DFT (r2SCAN) gives WNi2RhPt (P21/m) an absorption cross section per unit volume of a small sphere in water from 400 to 700 nm of 8.0 μm²/μm³ and an absorption cross section per unit volume of a small sphere in water from 700 to 1350 nm of 2.9 μm²/μm³.
DFT (r2SCAN) gives BiC2Hf4Sb (P-6m2, no. 187) an absorption cross section per unit volume of a small sphere in water from 400 to 700 nm of 18 μm²/μm³ and an absorption cross section per unit volume of a small sphere in water from 700 to 1350 nm of 5.5 μm²/μm³.
DFT (r2SCAN) gives AgCu4Sm (F-43m, no. 216) an absorption cross section per unit volume of a small sphere in water from 400 to 700 nm of 19 μm²/μm³ and an absorption cross section per unit volume of a small sphere in water from 700 to 1350 nm of 7.4 μm²/μm³.
DFT (r2SCAN) gives Ni2PdRh (Pmmm, no. 47) an absorption cross section per unit volume of a small sphere in water from 400 to 700 nm of 12 μm²/μm³ and an absorption cross section per unit volume of a small sphere in water from 700 to 1350 nm of 2.7 μm²/μm³.
DFT (r2SCAN) predicts that GeMg2Sr (P4/nmm, no. 129) has an absorption cross section per unit volume of a small sphere in water from 400 to 700 nm of 12 μm²/μm³ and an absorption cross section per unit volume of a small sphere in water from 700 to 1350 nm of 7.4 μm²/μm³.
DFT (r2SCAN) gives CaCuPtY (F-43m, no. 216) an absorption cross section per unit volume of a small sphere in water from 400 to 700 nm of 30 μm²/μm³ and an absorption cross section per unit volume of a small sphere in water from 700 to 1350 nm of 8.6 μm²/μm³.
DFT (r2SCAN) gives FeNiCu (Imm2) an absorption cross section per unit volume of a small sphere in water from 400 to 700 nm of 14 μm²/μm³ and an absorption cross section per unit volume of a small sphere in water from 700 to 1350 nm of 5.5 μm²/μm³.
r2SCAN+rVV10 predicts that GaLa4PS2 (P2/m, no. 10) has an absorption cross section per unit volume of a small sphere in water from 400 to 700 nm of 20 μm²/μm³ and an absorption cross section per unit volume of a small sphere in water from 700 to 1350 nm of 11 μm²/μm³.